W_Zn with added H near the a-HfO2/a-InGaZn4O7 interface, distance from interface 1 into the amorphous HfO2: 0.3 Å
functional: HISS
remark: one site in one model; shallow levels aren't counted; the passivant doesn't stay bonded at the defect; includes a wider rearrangement of the stack
stable defect charge at E_F − E_V = 0, with E_V that of a-InGaZn4O7: 5 e
defect charge state with the Fermi level at the conduction band edge of amorphous InGaZn4O7: 4 e